Ta2H7SiAs3O18 [Pc]; r²SCAN; enthalpy of formation -1.77 eV/atom
Ga5O12Sc3 [P21]; r²SCAN; enthalpy of formation -2.73 eV/atom
MoO4Pb [P4/nbm]; r2SCAN+rVV10; enthalpy of formation -1.96 eV/atom [measured: MoO4Pb (wulfenite, I41/a): formation enthalpy -1051.9 kJ/mol (298.15 K)]
PtBrCl2 [C2/m]; r2SCAN+rVV10; enthalpy of formation -0.46 eV/atom
As3Sn4 [R-3m]; r²SCAN; enthalpy of formation -0.05 eV/atom
B2ClSc2 [P63/mmc]; r2SCAN+rVV10; enthalpy of formation -1.26 eV/atom
AlMgSi [P-62m]; r²SCAN; enthalpy of formation -0.01 eV/atom
RaMg2N2 [I4/mcm]; r²SCAN; enthalpy of formation -0.55 eV/atom